amorphous In-Ga-Zn oxide (In:Ga:Zn = 1:3:2), O atom (bonded to 1 In, 1 Ga and 1 Zn; 3.72 Å from the defect) at interstitial H (charge -1; as H on metal; nearest metals Ga at 1.8 Å, In at 2.1 Å, Ga at 2.5 Å, Zn at 2.6 Å and Ga at 2.6 Å) by r2SCAN (remark: not checked against measurements; a learned potential made the glass; usually not the lowest form at this charge; without the cell's charged background, about 0.2 eV higher per unit of positive charge; with the core hole its sign may differ) -> initial-state chemical shift of the O 1s binding energy from its mean in the defect-free film -0.51 eV, O 1s binding energy shift in the initial-state approximation, relative to the same atom without the defect -0.20 eV
amorphous In-Ga mixed oxide with a molar In-to-Ga ratio of 1:1, O atom (bonded to 1 In and 2 Ga; 3.27 Å from the defect) at an O vacancy (charge +2; the missing O was bonded to 1 In and 2 Ga; nearest metals Ga at 2.1 Å, In at 2.3 Å, Ga at 2.4 Å, Ga at 3.0 Å and In at 3.5 Å) by r2SCAN (remark: not checked against measurements; a learned potential made the glass; without the cell's charged background, about 0.2 eV higher per unit of positive charge; with the core hole its sign may differ) -> initial-state chemical shift of the O 1s binding energy from its mean in the defect-free film 0.42 eV, O 1s binding energy shift in the initial-state approximation, relative to the same atom without the defect 0.58 eV
amorphous Ga-Zn mixed oxide with a molar Ga-to-Zn ratio of 1:2, O atom (bonded to 1 Ga and 3 Zn; 3.40 Å from the defect) at an O vacancy (charge 0; the missing O was bonded to 1 Ga and 3 Zn; nearest metals Zn at 1.5 Å, Ga at 1.7 Å, Zn at 2.2 Å, Zn at 2.2 Å and Zn at 3.3 Å) by r2SCAN (remark: not checked against measurements; a learned potential made the glass; with the core hole its sign may differ) -> initial-state chemical shift of the O 1s binding energy from its mean in the defect-free film 0.06 eV, O 1s binding energy shift in the initial-state approximation, relative to the same atom without the defect 0.02 eV
amorphous In-Ga-Zn-O (In:Ga:Zn = 1:4:1), O atom (bonded to 1 In and 2 Ga; to 1 In, 2 Ga and 1 Zn without the defect; 3.91 Å from the defect) at an O vacancy (charge +2; the missing O was bonded to 2 Ga and 1 Zn; nearest metals Ga at 2.0 Å, Ga at 2.3 Å, Ga at 2.6 Å, Zn at 2.7 Å and In at 3.4 Å) by r2SCAN (remark: not checked against measurements; a learned potential made the glass; includes a lasting rearrangement of the glass; without the cell's charged background, about 0.2 eV higher per unit of positive charge; with the core hole its sign may differ) -> initial-state chemical shift of the O 1s binding energy from its mean in the defect-free film 0.31 eV, O 1s binding energy shift in the initial-state approximation, relative to the same atom without the defect 0.30 eV
amorphous InGaZnO4 quenched at 3 K/ps, O atom (bonded to 2 In and 1 Zn; to 3 In and 1 Zn without the defect; 3.40 Å from the defect) at interstitial H (charge +1; as a hydroxyl; nearest metals In at 2.6 Å, In at 2.6 Å, In at 2.6 Å, Zn at 2.7 Å and Zn at 3.0 Å) by r2SCAN (remark: not checked against measurements; a learned potential made the glass; without the cell's charged background, about 0.2 eV higher per unit of positive charge; with the core hole its sign may differ) -> initial-state chemical shift of the O 1s binding energy from its mean in the defect-free film -0.70 eV, O 1s binding energy shift in the initial-state approximation, relative to the same atom without the defect -0.09 eV
amorphous In-Zn oxide (In:Zn = 1:5), O atom (of a hydroxyl; neighbours Zn at 2.04 Å (which has 4 O), Zn at 2.13 Å (4 O), Zn at 2.17 Å (5 O); H at 0.975 Å; 0.97 Å from the defect) at interstitial H (charge +1; as a hydroxyl; nearest metals Zn at 2.4 Å, Zn at 2.4 Å, Zn at 2.5 Å, Zn at 2.8 Å and Zn at 2.8 Å) by r2SCAN (remark: not checked against measurements; a learned potential made the glass; without the cell's charged background, about 0.2 eV higher per unit of positive charge; with the core hole its sign may differ) -> initial-state chemical shift of the O 1s binding energy from its mean in the defect-free film 0.90 eV, O 1s binding energy shift in the initial-state approximation, relative to the same atom without the defect 1.58 eV
amorphous In-Ga-Zn-O (In:Ga:Zn = 1:3:6), O atom (neighbours Zn at 1.90 Å (which has 4 O), Zn at 1.93 Å (3 O), Zn at 1.98 Å (2 O); 2.61 Å from the defect) at an O vacancy with one H 2.9 Å away (charge -1; as H on metal; the missing O was bonded to 1 Ga and 3 Zn; the metals nearest to the vacant site are Zn at 1.7 Å, Ga at 1.7 Å, Zn at 1.7 Å, Zn at 2.6 Å and Zn at 2.9 Å) by r2SCAN (remark: not checked against measurements; a learned potential made the glass; metals trap two of the electrons, and in HSE06 such forms are almost never as stable as charge +1; without the cell's charged background, about 0.2 eV higher per unit of positive charge; with the core hole its sign may differ) -> initial-state chemical shift of the O 1s binding energy from its mean in the defect-free film -0.81 eV, O 1s binding energy shift in the initial-state approximation, relative to the same atom without the defect -0.65 eV
amorphous Ga-Zn mixed oxide with a molar Ga-to-Zn ratio of 2:1, O atom (bonded to 3 Ga; 3.76 Å from the defect) at interstitial H (charge +1; as a hydroxyl; nearest metals Ga at 2.4 Å, Zn at 2.5 Å, Zn at 2.6 Å, Ga at 2.7 Å and Ga at 3.0 Å) by r2SCAN (remark: not checked against measurements; a learned potential made the glass; includes a lasting rearrangement of the glass; without the cell's charged background, about 0.2 eV higher per unit of positive charge; with the core hole its sign may differ) -> initial-state chemical shift of the O 1s binding energy from its mean in the defect-free film 0.01 eV, O 1s binding energy shift in the initial-state approximation, relative to the same atom without the defect -0.46 eV
amorphous In-Zn mixed oxide with a molar In-to-Zn ratio of 1:2, O atom (bonded to 4 Zn; 3.71 Å from the defect) at interstitial H (charge -1; as a hydroxyl; nearest metals Zn at 2.2 Å, Zn at 2.2 Å, Zn at 2.6 Å, In at 2.7 Å and In at 2.9 Å) by r2SCAN (remark: not checked against measurements; a learned potential made the glass; it may ionize in a larger cell; metals trap two of the electrons, and in HSE06 such forms are almost never as stable as charge +1; without the cell's charged background, about 0.2 eV higher per unit of positive charge; with the core hole its sign may differ) -> initial-state chemical shift of the O 1s binding energy from its mean in the defect-free film 0.07 eV, O 1s binding energy shift in the initial-state approximation, relative to the same atom without the defect 0.10 eV
Ga2O3 in the amorphous state, O atom (bonded to 3 Ga; 2.69 Å from the defect) (the higher in shift of 2 such) at an O vacancy holding one H (charge +1; as H on metal; the missing O was bonded to 3 Ga; nearest metals Ga at 2.0 Å, Ga at 2.0 Å, Ga at 2.2 Å, Ga at 3.1 Å and Ga at 3.3 Å) by r2SCAN (remark: not checked against measurements; a learned potential made the glass; without the cell's charged background, about 0.2 eV higher per unit of positive charge; with the core hole its sign may differ) -> initial-state chemical shift of the O 1s binding energy from its mean in the defect-free film 0.77 eV, O 1s binding energy shift in the initial-state approximation, relative to the same atom without the defect 0.52 eV
amorphous In-Ga-Zn-O (In:Ga:Zn = 2:1:2), O atom (neighbours Zn at 1.97 Å (which has 4 O), In at 2.05 Å (4 O), In at 2.17 Å (6 O), Zn at 2.44 Å (5 O); 2.22 Å from the defect) at an O vacancy (charge +2; the missing O was bonded to 2 In, 1 Ga and 1 Zn; nearest metals Zn at 2.0 Å, Ga at 2.5 Å, In at 2.6 Å, In at 2.7 Å and Ga at 2.8 Å) by r2SCAN (remark: not checked against measurements; a learned potential made the glass; without the cell's charged background, about 0.2 eV higher per unit of positive charge; with the core hole its sign may differ) -> initial-state chemical shift of the O 1s binding energy from its mean in the defect-free film 0.08 eV, O 1s binding energy shift in the initial-state approximation, relative to the same atom without the defect 0.71 eV
amorphous In-Ga-Zn-O (In:Ga:Zn = 3:2:1), O atom (bonded to 1 In and 2 Ga; 3.91 Å from the defect) at interstitial H (charge -1; as a hydroxyl; nearest metals Ga at 2.4 Å, In at 2.7 Å, Ga at 2.8 Å, Ga at 3.0 Å and Ga at 3.0 Å) by r2SCAN (remark: not checked against measurements; a learned potential made the glass; metals trap two of the electrons, and in HSE06 such forms are almost never as stable as charge +1; without the cell's charged background, about 0.2 eV higher per unit of positive charge; with the core hole its sign may differ) -> initial-state chemical shift of the O 1s binding energy from its mean in the defect-free film -0.17 eV, O 1s binding energy shift in the initial-state approximation, relative to the same atom without the defect -0.24 eV
amorphous In-Ga-Zn oxide (In:Ga:Zn = 1:2:1), O atom (of a hydroxyl; neighbours Ga at 2.03 Å (which has 5 O), Zn at 2.04 Å (4 O), In at 2.16 Å (6 O); H at 0.994 Å; 0.99 Å from the defect) at interstitial H (charge +1; as a hydroxyl; nearest metals Zn at 2.4 Å, Ga at 2.5 Å, In at 2.7 Å, Zn at 2.8 Å and Zn at 2.9 Å) by r2SCAN (remark: not checked against measurements; a learned potential made the glass; without the cell's charged background, about 0.2 eV higher per unit of positive charge; with the core hole its sign may differ) -> initial-state chemical shift of the O 1s binding energy from its mean in the defect-free film 1.14 eV, O 1s binding energy shift in the initial-state approximation, relative to the same atom without the defect 1.01 eV
amorphous In-Ga-Zn-O (In:Ga:Zn = 2:3:1), O atom (bonded to 2 Ga and 1 Zn; to 2 Ga without the defect; 2.88 Å from the defect) at an O vacancy holding one H (charge -1; as H on metal; the missing O was bonded to 1 In, 2 Ga and 1 Zn; nearest metals Ga at 1.6 Å, Ga at 1.8 Å, Zn at 2.5 Å, In at 2.8 Å and Ga at 3.3 Å) by r2SCAN (remark: not checked against measurements; a learned potential made the glass; metals trap two of the electrons, and in HSE06 such forms are almost never as stable as charge +1; without the cell's charged background, about 0.2 eV higher per unit of positive charge; with the core hole its sign may differ) -> initial-state chemical shift of the O 1s binding energy from its mean in the defect-free film 0.16 eV, O 1s binding energy shift in the initial-state approximation, relative to the same atom without the defect 0.10 eV
amorphous In-Zn mixed oxide with a molar In-to-Zn ratio of 5:1, O atom (bonded to 3 In and 1 Zn; 2.71 Å from the defect) at an O vacancy holding one H (charge +1; as H on metal; the missing O was bonded to 3 In; nearest metals In at 2.0 Å, In at 2.3 Å, In at 2.3 Å, Zn at 3.0 Å and In at 3.4 Å) by r2SCAN (remark: not checked against measurements; a learned potential made the glass; without the cell's charged background, about 0.2 eV higher per unit of positive charge; with the core hole its sign may differ) -> initial-state chemical shift of the O 1s binding energy from its mean in the defect-free film 0.35 eV, O 1s binding energy shift in the initial-state approximation, relative to the same atom without the defect 0.32 eV
amorphous In-Ga mixed oxide with a molar In-to-Ga ratio of 1:2, O atom (bonded to 1 In and 2 Ga; 3.29 Å from the defect) at interstitial H (charge -1; as a hydroxyl; nearest metals Ga at 2.4 Å, Ga at 2.4 Å, Ga at 2.5 Å, Ga at 2.7 Å and In at 2.9 Å) by r2SCAN (remark: not checked against measurements; a learned potential made the glass; metals trap two of the electrons, and in HSE06 such forms are almost never as stable as charge +1; includes a lasting rearrangement of the glass; without the cell's charged background, about 0.2 eV higher per unit of positive charge; with the core hole its sign may differ) -> initial-state chemical shift of the O 1s binding energy from its mean in the defect-free film 0.10 eV, O 1s binding energy shift in the initial-state approximation, relative to the same atom without the defect -0.04 eV